First-principles data

LiAgSiO3 [Pmm2] / MACE-MPA-0 (machine-learned potential) / lowest zone-center optical phonon frequency (negative if imaginary): 44.49 cm⁻¹
Ga2PAs [P3m1], at 3 GPa / CHGNet 0.3.0 (machine-learned potential) / lowest zone-center optical phonon frequency (negative if imaginary): 63.10 cm⁻¹
GeSi2N4 [I-42d] / r²SCAN / lowest zone-center optical phonon frequency (negative if imaginary): 211.9 cm⁻¹ / average high-frequency dielectric constant: 4.676 / static refractive index n(0) averaged over directions: 2.163 / extraordinary minus ordinary refractive index: 0.002
InPS4 [No. 82], +3% uniaxial strain along [100] / GGA-PBE / lowest zone-center optical phonon frequency (negative if imaginary): 74.45 cm⁻¹ / average high-frequency dielectric constant: 5.275 / static refractive index n(0) averaged over directions: 2.297; vs experimental value: unstrained InPS4 (I-4): refractive index 2.475 (at 546 nm, along c)
Ba2CaTeO6 [No. 87] / GGA-PBEsol / lowest zone-center optical phonon frequency (negative if imaginary): 26.57 cm⁻¹ / average high-frequency dielectric constant: 4.011 / static refractive index n(0) averaged over directions: 2.003 / extraordinary minus ordinary refractive index: 0.008
KAgBr2 [No. 164], +1.5% biaxial strain in the (0001) plane / PBE+D3(BJ) / lowest zone-center optical phonon frequency (negative if imaginary): 57.23 cm⁻¹ / average high-frequency dielectric constant: 3.684 / static refractive index n(0) averaged over directions: 1.919 / extraordinary minus ordinary refractive index: -0.095
GaLuO3 [No. 44] / MACE-MPA-0 (machine-learned potential) / lowest zone-center optical phonon frequency (negative if imaginary): -111.1 cm⁻¹
delta-titanium(III) nitride, +1.5% uniaxial strain along [110] / GFN1-xTB (tight binding) / lowest zone-center optical phonon frequency (negative if imaginary): 274.9 cm⁻¹